Task: estimate the r2SCAN result for neutral V<sub>Cu</sub> (site 2 of 2) in tetragonal AgCu<sub>2</sub>I<sub>4</sub> [I-4, tetragonal] (periodic cell with 35 atoms).
Answer: average outward breathing displacement of the defect's nearest neighbours -0.020 Å and maximum host-atom displacement Δr<sub>max</sub> 0.096 Å

Task: estimate the BEEF-vdW result for monoclinic Cd<sub>4</sub>MgZn<sub>3</sub>S<sub>2</sub>Te<sub>6</sub> [Cm, monoclinic] (remark: doubtful: it includes the strain energy of another functional's geometry).
Answer: ΔE<sub>mix</sub> vs. P3m1 Cd<sub>2</sub>Zn<sub>2</sub>STe<sub>3</sub> and P3m1 Cd<sub>2</sub>Mg<sub>2</sub>STe<sub>3</sub> -20.30 meV atom⁻¹

Q: What does HISS give for orthorhombic LuCuPbSe<sub>3</sub> [Cmcm, orthorhombic]?
A: The average volume per atom is 23.6 Å^3/atom.

Task: estimate the revTPSS result for monoclinic B<sub>8</sub>P<sub>2</sub>As<sub>2</sub>BiSb<sub>3</sub> [Pm, monoclinic] (remark: doubtful: it includes the strain energy of another functional's geometry).
Answer: ΔE<sub>mix</sub> vs. R3m B<sub>4</sub>PAsSb<sub>2</sub> and R3m B<sub>4</sub>PAsBi<sub>2</sub> 1.267 meV atom⁻¹

Q: What does HSE06 give for Cu<sub>Zn</sub> in orthorhombic Ti<sub>3</sub>ZnN [Cmcm, orthorhombic] (16.7% Cu substitution)?
A: The DOS near E<sub>F</sub> (about ±0.4 eV) is 0.462 states/eV per atom.

Task: estimate the HSE06 result for orthorhombic Sc<sub>2</sub>ZrTaNi<sub>8</sub>Ga<sub>4</sub> [Imm2, orthorhombic].
Answer: average volume per atom 14.1 Å^3/atom

Task: estimate the r2SCAN result for Co<sub>Pt</sub> in A15 Ti<sub>3</sub>Pt (substitution level 1/8).
Answer: DOS near E<sub>F</sub> (about ±0.4 eV) 1.194 states/eV per atom

Q: What does r2SCAN+rVV10 give for an isolated sheet of rhombohedral InGaSSe<sub>2</sub> [R3m, rhombohedral] (1-layer slab) (remark: doubtful)?
A: The conduction band minimum below the vacuum level is 4.05 eV.

Task: estimate the HSE06 result for the (001) face of orthorhombic TiV<sub>5</sub>W<sub>6</sub> [Immm, orthorhombic] (19.5 Å slab).
Answer: DOS near E<sub>F</sub> (about ±0.2 eV) 0.798 states/eV per atom

Task: estimate the PBEsol result for In substituting for Ge in YTaGe [P4/nmm] (1 in 8).
Answer: substitutional energy 1.68 eV

Task: estimate the PBEsol result for cubic PrVO<sub>3</sub> [Pm-3m, cubic].
Answer: magnetization M 0.46 μ_B/atom

Task: estimate the SG4 result for monoclinic Ba<sub>3</sub>Mg<sub>2</sub>Al<sub>7</sub> [C2/m, monoclinic].
Answer: DOS near E<sub>F</sub> (about ±0.4 eV) 0.456 states/eV per atom

Q: What does WC give for Cu<sub>Ti</sub> in tetragonal strontium titanate [I4/mcm, tetragonal] (substitution level 1/8) (remark: doubtful: it includes the strain energy of another functional's geometry)?
A: The substitutional energy is 9.73 eV.

Q: What does r2SCAN give for triclinic GaAl<sub>2</sub>As<sub>2</sub>Sb [P1, triclinic]?
A: The unit cell dimension a is 4.129 Å, the lattice constant b is 7.151 Å and the length of lattice vector c is 10.93 Å.

Q: What does r2SCAN give for the (110) face of tetragonal Rh<sub>3</sub>PtAl<sub>4</sub> [P4/mmm, tetragonal] (10.4 Å slab)?
A: The mean nearest-neighbor separation is 2.550 Å, the geometric slab thickness excluding atomic radii is 8.479 Å and the minimum distance between any two atoms is 2.477 Å.

Task: estimate the HSE06 result for the (100) face of tetragonal BaFeP [P4/nmm, tetragonal] (13.3 Å slab).
Answer: work function 2.66 eV